Calculated properties

HSE06 on r²SCAN geometries run on amorphous InGaZnO4 of low density (4.75 g/cm³), In atom (bonded to 5 O; 2.95 Å from the defect) at interstitial H (charge +1; as a hydroxyl; nearest metals Ga at 2.4 Å, In at 2.7 Å, Zn at 2.9 Å, In at 2.9 Å and Zn at 3.2 Å) (remark: such values missed their lab check, which had only other elements; a learned potential made the glass) finished: quadrupole coupling C_Q of ¹¹⁵In = 201 MHz
r²SCAN run on amorphous In-Zn-O with In:Zn = 1:3, In atom (bonded to 5 O; to 6 O without the defect; 2.66 Å from the defect) at an O vacancy (charge 0; the missing O was bonded to 3 In and 1 Zn; nearest metals In at 2.0 Å, In at 2.0 Å, In at 2.7 Å, Zn at 2.7 Å and Zn at 2.9 Å) (remark: such values missed their lab check, which had only other elements; a learned potential made the glass; it may ionize in a larger cell) finished: quadrupole coupling C_Q of ¹¹⁵In = 250 MHz, field-gradient asymmetry η = 0.45
r²SCAN with semicore states run on amorphous In-Ga-Zn oxide (In:Ga:Zn = 1:4:1), In atom (bonded to 5 O at 2.04 to 2.39 Å), defect-free, quenched sample 1 (remark: such values missed their lab check, which had only other elements; a learned potential made the glass) finished: quadrupole coupling C_Q of ¹¹⁵In = -242 MHz
HSE06 on r²SCAN geometries run on amorphous multicomponent oxide with In, Ga and Zn cations in a mole ratio of 2:1:2, In atom (bonded to 5 O at 2.02 to 2.27 Å), defect-free quenched configuration #3 (remark: such values missed their lab check, which had only other elements; a learned potential made the glass; the sign means little, as η is near 1) finished: quadrupole coupling C_Q of ¹¹⁵In = -208 MHz
HSE06 on r²SCAN geometries run on amorphous In-Zn-O with In:Zn = 2:1, In atom (bonded to 5 O; to 6 O without the defect; 2.36 Å from the defect) at an O vacancy holding one H (charge -1; as H on metal; the missing O was bonded to 3 In; nearest metals In at 1.5 Å, In at 2.1 Å, In at 2.4 Å, Zn at 2.4 Å and In at 3.6 Å) (remark: such values missed their lab check, which had only other elements; a learned potential made the glass; it may ionize in a larger cell; metals trap two of the electrons, and in HSE06 such forms are almost never as stable as charge +1; includes a lasting rearrangement of the glass) finished: quadrupole coupling C_Q of ¹¹⁵In = -396 MHz
LAK on r²SCAN geometries run on amorphous multicomponent oxide with In, Ga and Zn cations in a mole ratio of 1:3:2, In atom (bonded to 5 O; 3.89 Å from the defect) at an O vacancy holding two H (charge 0; as two H on metals; the missing O was bonded to 2 In, 1 Ga and 1 Zn; nearest metals In at 1.6 Å, Ga at 1.8 Å, Zn at 2.7 Å, In at 3.3 Å and Ga at 3.8 Å) (remark: such values missed their lab check, which had only other elements; a learned potential made the glass; the structure isn't a minimum in HSE06; includes a lasting rearrangement of the glass) finished: quadrupole coupling C_Q of ¹¹⁵In = 267 MHz
HSE06 on r²SCAN geometries run on amorphous In-Zn-O with In:Zn = 5:1, In atom (bonded to 5 O; 2.84 Å from the defect) at interstitial H (charge -1; as a hydroxyl; nearest metals In at 2.4 Å, In at 2.7 Å, In at 2.7 Å, In at 2.7 Å and In at 2.8 Å) (remark: such values missed their lab check, which had only other elements; a learned potential made the glass; it may ionize in a larger cell; metals trap two of the electrons, and in HSE06 such forms are almost never as stable as charge +1) finished: quadrupole coupling C_Q of ¹¹⁵In = 211 MHz
HSE06 on r²SCAN geometries run on amorphous multicomponent oxide with In, Ga and Zn cations in a mole ratio of 5:1:3, In atom (with a share of the trapped electrons; neighbours O at 2.07, 2.18, 2.29 and 2.46 Å; nearest metal In at 2.87 Å; 3.53 Å from the defect) at interstitial H (charge -1; as a hydroxyl; nearest metals Zn at 2.6 Å, In at 2.8 Å, In at 2.9 Å, In at 3.1 Å and In at 3.1 Å) (remark: such values missed their lab check, which had only other elements; a learned potential made the glass; metals trap two of the electrons, and in HSE06 such forms are almost never as stable as charge +1; includes a lasting rearrangement of the glass) finished: quadrupole coupling C_Q of ¹¹⁵In = 284 MHz, field-gradient asymmetry η = 0.69
r²SCAN run on amorphous In-Ga-O with In:Ga = 3:1, In atom (bonded to 6 O at 2.08 to 2.46 Å), defect-free quenched configuration #2 (remark: such values missed their lab check, which had only other elements; a learned potential made the glass) finished: quadrupole coupling C_Q of ¹¹⁵In = -253 MHz, field-gradient asymmetry η = 0.34
HSE06 on r²SCAN geometries run on amorphous multicomponent oxide with In, Ga and Zn cations in a mole ratio of 5:1:6, In atom (with a share of the trapped electrons; neighbours O at 2.18, 2.25 and 2.27 Å; nearest metal Zn at 2.56 Å; 3.16 Å from the defect) at an O vacancy holding one H (charge -1; as H on metal; the missing O was bonded to 2 In and 2 Zn; nearest metals Zn at 1.9 Å, In at 2.1 Å, In at 2.1 Å, Zn at 2.5 Å and In at 3.2 Å) (remark: such values missed their lab check, which had only other elements; a learned potential made the glass; it may ionize in a larger cell; metals trap two of the electrons, and in HSE06 such forms are almost never as stable as charge +1) finished: quadrupole coupling C_Q of ¹¹⁵In = -358 MHz, field-gradient asymmetry η = 0.79
LAK on r²SCAN geometries run on amorphous multicomponent oxide with In, Ga and Zn cations in a mole ratio of 2:1:1, In atom (bonded to 6 O; 3.38 Å from the defect) at an O vacancy holding one H (charge +1; as H on metal; the missing O was bonded to 1 In, 1 Ga and 2 Zn; nearest metals In at 1.9 Å, Zn at 2.0 Å, Zn at 2.1 Å, Ga at 2.2 Å and Ga at 3.6 Å) (remark: such values missed their lab check, which had only other elements; a learned potential made the glass; the sign means little, as η is near 1) finished: quadrupole coupling C_Q of ¹¹⁵In = 124 MHz
LAK on r²SCAN geometries run on a-In2O3, In atom (bonded to 5 O at 2.04 to 2.25 Å), defect-free quenched configuration #2 (remark: such values missed their lab check, which had only other elements; a learned potential made the glass) finished: quadrupole coupling C_Q of ¹¹⁵In = -277 MHz